Within r2SCAN with HSE06 band edges, substitutional C on the O site in bodieite (Bi2(SO4)(TeO3)2) (Wyckoff site 8f, x = 0.2, y = 0.39, z = 0.01) (remark: further charges may be stable) is found to have a zero phonon line (hole capture at charge -2) of 2.48 eV, a relaxation energy (hole capture at charge -2) of 1.08 eV, a mean phonon energy (hole capture at charge -2) of 34 meV, a lower bound on the Huang Rhys factor (hole capture at charge -2) of 31.6, a classical barrier to nonradiative capture (hole capture at charge -2) of 0.45 eV and an emission peak if radiative (hole capture at charge -2) of 1.40 eV.

Hole carriers in InF3 (indium trifluoride) (Pm-3m) was studied in HSE06 + SOC, where its Seebeck coefficient at 600 K (doping 1e+21 per cm³) equals 178 μV/K.